- α-aluminum(III) oxide [R-3c, rhombohedral], oxygen-site carbon, charge +1, spin 1/2, about C1 symmetry, nucleus: Al with 6 O at 1.83 to 1.97 Å, 2.92 Å from the atom with the most spin: DD-PBE0 on HSE06 geometries (remark: this charge is never the stable one) quadrupole coupling eQVzz/h of ²⁷Al 5.03 MHz, net spin on the atom (in its Voronoi cell) 0.005 electrons
- wurtzite aluminium nitride [P6₃mc, hexagonal], complex of nitrogen-site carbon and a missing nitrogen atom, charge +3, spin 1/2, about Cs symmetry, nucleus: Al with 3 N at 1.87 to 1.88 Å and 1 C at 2.08 Å, 2.08 Å from the atom with the most spin, mean of 2 alike: DD-PBE0 on HSE06 geometries quadrupole coupling eQVzz/h of ²⁷Al 9.30 MHz, net spin on the atom (in its Voronoi cell) 0.055 electrons
- diamond cubic Si [Fd-3m], Al on Si's site next to S on Si's site, charge 0, spin 1/2, about Cs symmetry, nucleus: Al with 3 Si at 2.41 to 2.42 Å and 1 S at 2.43 Å, part of the defect, 4.07 Å from the atom with the most spin: PBEsol on HSE06 geometries quadrupole coupling eQVzz/h of ²⁷Al 17.2 MHz, net spin on the atom (in its Voronoi cell) 0.018 electrons
- m-zirconium(IV) oxide, zirconium-site aluminum, charge +1, spin 1, about C1 symmetry, nucleus: Al with 6 O at 1.85 to 2.10 Å, part of the defect, 2.1 Å from the atom with the most spin: DD-PBE0 on HSE06 geometries (remark: a lower, rearranged state exists) quadrupole coupling eQVzz/h of ²⁷Al 6.23 MHz, net spin on the atom (in its Voronoi cell) -0.010 electrons